First-principles data

| Compound | Theory | Remark | Result |
|---|---|---|---|
| I41md TaAs(001) on P42/mnm RuIn3(001) | r2SCAN+rVV10 | this method failed a lab check: work of separation | ideal work of separation (W_sep) 1.05 J m⁻² |
| Au deposited on SiGe(110) | r2SCAN with HSE06 band edges | this method failed a lab check: a barrier's change between two contacts on one III–V crystal; this method failed a lab check: a barrier's change between two nitrides or other such compounds on Si or Ge | E_c − E_F at the interface 0.79 eV; E_F − E_v at the interface 0.24 eV |
| SrZr0.25Sn0.75O3/LaGa0.25Sc0.75O3 on LaGa0.25Sc0.75O3(001) | a dielectric-dependent hybrid+SOC | - | VBM of the first layer relative to the second layer -0.611 eV; theoretical energy gap of the first layer 5.505 eV; theoretical energy gap of the second layer 6.390 eV |
| Pnma Co2Si(001) on R-3 MgPdF6(01-12) | r2SCAN+rVV10 with HSE06 band edges | this method failed a lab check: a barrier's change between two metals on one substrate | E_c − E_F at the interface 0.89 eV; E_F − E_v at the interface 3.34 eV |
| P4/nmm WO₃(001) on I-42m NiSi₃P₄(100) | r2SCAN+rVV10 | - | shortest distance across the interface 1.59 Å; interface dipole potential step ΔV 1.09 eV |
| R3m GeTe(11-20) on F-43m ScNiBi(110) | r2SCAN+rVV10 | - | ideal work of separation (W_sep) 1.76 J m⁻²; shortest distance across the interface 2.45 Å; interface dipole potential step ΔV 0.50 eV |
| F-43m AlP(110) on Cmcm La₃TaO₇(001) | r2SCAN+rVV10 | - | ideal work of separation (W_sep) 1.80 J m⁻²; shortest distance across the interface 1.81 Å; interface dipole potential step ΔV 2.25 eV |
| I-42d CuGaSe₂(110) on a F-43m AlP(110) substrate | r2SCAN+rVV10 | - | VBM of the film relative to the substrate 0.91 eV |
| ScNi deposited on 6H-SiC(0001) | r2SCAN with HSE06 band edges | this method failed its lab check | E_c − E_F at the interface 0.73 eV; E_F − E_v at the interface 2.18 eV |
| InAlP (In content 12.5%)/AlAsP (P content 81.25%) on GaP(001) | HSE06+SOC | - | CBM of the second layer relative to the first layer -0.054 eV; VBM of the first layer relative to the second layer -0.011 eV; theoretical energy gap of the first layer 2.093 eV; theoretical energy gap of the second layer 2.029 eV |
| Ta₂Co deposited on H-terminated diamond(111) | r2SCAN with HSE06 band edges | this method failed its lab check | E_c − E_F at the interface 4.21 eV; E_F − E_v at the interface 1.09 eV |
| C2/c Ta₂O₅(111) on C2/c GdNbO₄(010) | r2SCAN+rVV10 | - | ideal work of separation (W_sep) 1.17 J m⁻²; shortest distance across the interface 2.04 Å; interface dipole potential step ΔV 0.83 eV |
| P6₃/mmc Zr(10-10) on P4/mmm MnIr(101) | r2SCAN+rVV10 | - | ideal work of separation (W_sep) 4.54 J m⁻²; shortest distance across the interface 2.52 Å; interfacial contact potential -1.17 eV |
| Mo(110)/zinc blende-type SiC(110) | r2SCAN+rVV10 | this method failed its lab check | separation work 4.17 J m⁻²; work of adhesion (capped at twice the metal surface energy) 4.17 J m⁻²; equilibrium contact angle 76 deg |
| Cmc21 BaZnF4(110) on P-3m1 Cs2PtC2(10-10) | r2SCAN+rVV10 | - | ideal work of separation (W_sep) 0.81 J m⁻²; shortest distance across the interface 2.12 Å; interface dipole potential step ΔV 3.10 eV |
| NbGa₃ deposited on 3C-SiC(110) | r2SCAN with HSE06 band edges | this method failed its lab check | E_c − E_F at the interface 0.78 eV; E_F − E_v at the interface 1.45 eV |